DFT results

crystal	system	theory	remark	result
low-cristobalite SiO2(101) (single-silanol coverage: 4.9 nm⁻²)	gain peak (mostly the antisymmetric C-H stretch of CH3 bonded to Hf) in the infrared difference spectrum (after less before, reacting groups only, field normal to the surface, 20 cm-1 line width) of the step O-H* + Hf(MeCp)2Me(OMe) → O-Hf(MeCp)2Me* + MeOH, 1.6 nm² per periodic cell	r²SCAN+rVV10	not checked against measurements; the product may have lower forms	infrared intensity gained (per cell, as that of one line of the same height) 12 km/mol
AlAs (F-43m) with Zn on 1.56% of the Al sites (3.4×10²⁰ cm⁻³)	periodic array of neutral dopants, at the undoped r2SCAN lattice, no spin-orbit coupling	DFT-r2SCAN	not checked against measurements	Fermi level below the valence band edge (undoped host with as many holes in jellium) 0.090 eV
fluorinated monoclinic ZrO2(001), with 7.5 bridging F per nm², after replacing 2.8 O per nm² by 2 F each	1.07 nm² cell	r²SCAN+rVV10	a rebuilt layer, which a real surface needn't reach; from a provisional projection	mean F-Zr ICOHP (added F bonded to 1 Zr) -6.95 eV; mean F-Zr bond order ICOBI (added F bonded to 1 Zr) 0.90
hydroxylated α-Al2O3(0001), with 15.3 bridging OH per nm²	reaction O-H* + B(OEt)3 → O-B(OEt)2* + EtOH (first ligand exchange), 1.37 nm² cell	r²SCAN+rVV10	-	highest occupied level of the slab (after the step, with any gaseous product gone, relative to vacuum) -5.19 eV; lowest unoccupied level of the slab (after the step, with any gaseous product gone, relative to vacuum) -0.38 eV; change in the cell's outward dipole (after the step, with any gaseous product gone, from the surface before the step) 0.28 e Å